First-principles data

HSE06 on r2SCAN geometries run on low-density non-crystalline InGaZnO4 (mass density 5.24 g/cm³), O atom (bonded to 1 Ga and 2 Zn at 1.87 to 1.91 Å), defect-free, quenched sample 4 (remark: such values missed their lab check; a learned potential made the glass) finished: ¹⁷O quadrupolar coupling constant C_Q = 5.14 MHz